Simulation summary

compound  symmetry  system  method  theoretical band-gap energy [eV]  experiment
InGaO3  R3c  -  HSE06@PBE  2.97  InGaO3 (β-Ga2O3 type, C2/m): band gap = 3.3 eV (approximate)
(001) rutile TiO2 surface  -  slab thickness = 8.9 Å  HSEsol  3.98  bulk TiO2 (rutile, P42/mnm): band gap = 3.0 eV (bulk)
BiSbTe3  C2/m  sheet, 1 layer  PBE+D3(BJ)  0.85  -
(11-20) Tl3AsSe3 surface  R3m  slab thickness = 4.9 Å  HSE06@PBE  2.39  bulk Tl3AsSe3 (R3m): band gap = 1.3 eV
La3Sc2GaTe9  P31m  -  vdW-DF-cx  0.53  -
cubic AlP  -  -  HSE  2.30  band gap = 2.52 eV (0 K, indirect)
(100) GaAl4As5 surface  Imm2  slab thickness = 6.1 Å  GGA-PBE  0.35  -
Fe4Ni  I4/mmm  -  GGA-PBE  0.00  -